First-principles data

r2SCAN ΔSCF on r2SCAN+rVV10 geometries run on clean amorphous InGaZnO4 surface, C atom (in CH3; bonded to 3 H, and to Ga of the surface) of reacted GaMe3 (split into C2H6Ga (on O) and CH3 (on Ga)), at a coverage of 0.86/nm² (remark: its lab check passed, but had no case like this; one small patch, and a learned potential made the glass; other products may be lower) finished: BE(C 1s) relative to E_vac of the surface prior to adsorption (single-line experimental calibration) = 289.06 eV
rev-vdW-DF2 run on CHC(C)O adsorbed on Mo(110) finished: d_min(C–Mo), adsorbate C to surface Mo = 2.06 Å, d_min(O–Mo), adsorbate O to surface Mo = 2.16 Å, max. C-C bond length (adsorbate) = 1.49 Å, intra-adsorbate C–H bond length = 1.10 Å, intra-adsorbate C–O bond length = 1.40 Å
scalar-relativistic r2SCAN run on an isolated pair of neutral Si and Sr atoms, lowest electronic state found, the interaction energy over the bare nuclei's repulsion (remark: not checked against measurements) finished: screening function Φ(R = 0.2 Å) = 0.260, screening function Φ(R = 0.25 Å) = 0.201, screening function Φ(R = 0.3 Å) = 0.157, screening function Φ(R = 0.35 Å) = 0.125, screening function Φ(R = 0.4 Å) = 0.103, screening function Φ(R = 0.45 Å) = 0.0859
DFT-HSE06 run on PdSn4 (Ccce), r2SCAN structure, axes c < a < b finished: resistivity–mean free path product for transport along a, constant-λ approximation = 18.3 ×10⁻¹⁶ Ω m², ρλ along the b axis at constant λ = 21.0 ×10⁻¹⁶ Ω m², ρλ along the c axis at constant λ = 18.4 ×10⁻¹⁶ Ω m², ρλ (constant λ, from direction-averaged σ) = 19.2 ×10⁻¹⁶ Ω m²